First-principles data

According to r2SCAN+U, Ti<sub>11</sub>PdO<sub>24</sub> [No. 47] has a formation enthalpy of -3.1 eV/atom.
At the HSE06 level, AlNaO<sub>2</sub> [No. 9] shows a formation enthalpy of -2.6 eV/atom. In the lab, AlNaO2 (Pna21) shows a formation enthalpy of -273 kcal/mol (298 K).
At the r2SCAN level, Sc6AsS3 [P21/m] shows a formation enthalpy of -1.6 eV/atom.
At the r2SCAN level, Pd<sub>3</sub>LaS<sub>4</sub> [No. 223] shows a formation enthalpy of -1.1 eV/atom.
At the r2SCAN+rVV10 level, TiSrN<sub>2</sub> [No. 129] shows a formation enthalpy of -1.7 eV/atom.
At the r2SCAN level, Zr4N5 [C2/m] (no spin) shows a formation enthalpy of -1.7 eV/atom.
At the optB86b-vdW level, CsMg4SbTe3 [P21] shows a formation enthalpy of -0.8 eV/atom.
At the r2SCAN level, SrHf8C2N8 [P21/m] shows a formation enthalpy of -1.7 eV/atom.